DFT results

[LC-ωPBE-D3(BJ)/SMD//B3LYP-D4] aqueous Ta–N bond cleavage by HF and H3O⁺ in the TaO(OH)2-NHTaO(OH)2 cluster model of an oxidized tantalum nitride surface, reactants plus 3 explicit H2O, preformed etchant complex conc. 1 M, incoming group attaches to the metal first (remark: this method missed its lab check; includes the metal's uptake of water; the metal may hold too few waters; forms with a further bridge, which can be much lower, were left out): reactant-complex free energy at 25 °C, referenced to the free reactants = -147.8 kJ mol⁻¹, free energy of the product complex with respect to the isolated reactants at 25 °C = -257.9 kJ mol⁻¹